First-principles data

Q: What does vdW-DF-C09 give for FeNiB$_{2}$ (Amm2) (+2% [010] uniaxial strain)?
A: The total magnetic moment per atom is 0.24 Bohr magnetons per atom.